Calculations on K2Fe(CO3)(PO4) (space group P21/m) with r²SCAN+U shifted to the HSE06 gap yield a refractive index at 589 nm (along b) of 1.61, a refractive index at 589 nm (nearly perpendicular to the bc plane) of 1.64 and a refractive index at 589 nm (at 3° from c) of 1.73.

With r²SCAN+U shifted to the HSE06 gap, we obtain for TlCeMgBr₆ (space group P-31c, No. 163) a refractive index at 589 nm (across c) of 1.77 and a refractive index at 589 nm (along c) of 1.75.